At the LAK + Landauer transport level, Mg at the Σ5 CSL twist boundary on the (001) plane of fcc Cu (substituted for Cu, areal solute concentration 1.56 atoms/nm²) (remark: the same calculation in r2SCAN missed its lab check on pure metals' clean boundaries; may not be converged) shows an impurity-induced excess boundary resistance (resistance × area) of 0.011 fΩ m², a RA product of 0.168 fΩ m², an electron reflection coefficient R (mean) of 15.6 % and a Landauer conductance divided by cross-sectional area of 0.9314 ×10¹⁵ S/m². At the LAK + Landauer transport level, interstitial O at the asymmetric 52.2° grain boundary (3 -4 0)/(2 -11 10) (Σ75) in bcc Mo (site ranked 3 of 142 from the most stable by a learned potential, 0.67 solute atoms per nm²) (remark: the same calculation in r2SCAN missed its lab check on pure metals' clean boundaries) shows an impurity-induced excess boundary resistance (resistance × area) of 0.024 fΩ m², a RA product of 1.02 fΩ m², a mean electron reflectance with the (3 4̄ 0) grain as the incident side of 54.1 %, a mean electron reflectance with the (2 1̄1 10) grain as the incident side of 53.4 % and a Landauer conductance divided by cross-sectional area of 0.5256 ×10¹⁵ S/m². At the PBEsol + Landauer transport level, C at the asymmetric 70° grain boundary (10 -6 -4 1)/(8 -6 -2 -9) in hcp Ru (lowest arrangement found, 7.94 solute atoms per nm²) (remark: the same calculation in r2SCAN missed its lab check on pure metals' clean boundaries; the solute changed the boundary's structure) shows an impurity-induced excess boundary resistance (resistance × area) of 0.107 fΩ m², a RA product of 0.869 fΩ m², a mean electron reflectance with the (10 6̄ 4̄ 1) grain as the incident side of 55.0 %, a mean electron reflectance with the (8 6̄ 2̄ 9̄) grain as the incident side of 60.4 % and a Landauer conductance divided by cross-sectional area of 0.6640 ×10¹⁵ S/m². According to LAK + Landauer transport, Σ3 (111)[11̄0] symmetric tilt grain boundary of CsCl-structured RuAl with F in interstitial sites (segregant areal density 3.24 nm^-2) (remark: the same calculation in r2SCAN missed its lab check on pure metals' clean boundaries; may not be converged) has an impurity-induced excess boundary resistance (resistance × area) of -0.12 fΩ m², a RA product of 1.40 fΩ m², an electron reflection coefficient R (mean) of 66.1 % and a Landauer conductance divided by cross-sectional area of 0.4706 ×10¹⁵ S/m². According to PBEsol + Landauer transport, Ti at the Σ5 (001) twist grain boundary in fcc Rh (substituting for Rh, 1.38 solute atoms per nm²) (remark: the same calculation in r2SCAN missed its lab check on pure metals' clean boundaries; may not be converged) has an impurity-induced excess boundary resistance (resistance × area) of 0.050 fΩ m², a RA product of 0.472 fΩ m², an electron reflection coefficient R (mean) of 52.7 % and a Landauer conductance divided by cross-sectional area of 1.118 ×10¹⁵ S/m². At the r²SCAN + Landauer transport level, Ti substituting for Al at the Σ3 (112)[1-10] symmetric tilt grain boundary in CsCl-type NiAl (4.98 solute atoms per nm²) (remark: this method missed its lab check on pure metals' clean boundaries; may not be converged) shows an impurity-induced excess boundary resistance (resistance × area) of 0.487 fΩ m², a RA product of 0.778 fΩ m², an electron reflection coefficient R (mean) of 44.9 % and a Landauer conductance divided by cross-sectional area of 0.5775 ×10¹⁵ S/m².